First-principles data

| formula | case | method | I 5p contribution to the orbital from which the electron is removed in vertical ionisation [%] | Au 5d contribution to the orbital from which the electron is removed in vertical ionisation [%] | hole-orbital RMS radius (vertical ionisation) [Å] |
|---|---|---|---|---|---|
| gaseous AuI2 | name: gold diiodide | ωB97M-V//ωB97X-D3(BJ) | 92 | 8 | 2.8 |